{"formula": "W(100) (Im-3m)/cubic ZrN(100)", "xc": "r2SCAN+rVV10", "work of separation [J m-2]": 6.32, "minimum interfacial distance [Å]": 2.14, "interfacial contact potential [eV]": 2.03}
{"formula": "cubic CoAl(110)/tetragonal Nb3Si2(110)", "xc": "r2SCAN+rVV10", "work of separation [J m-2]": 4.04, "minimum interfacial distance [Å]": 2.29, "interfacial contact potential [eV]": 0.382}